When AgBr2 (C2/m) is calculated with r2SCAN+rVV10, the crystal density is 5.44 g/cm3, the energy above the lowest-energy combination of other phases is 8 meV per atom, the E_coh is 2.35 eV atom⁻¹ and the Fermi-level density of states is 0.67 per eV per atom.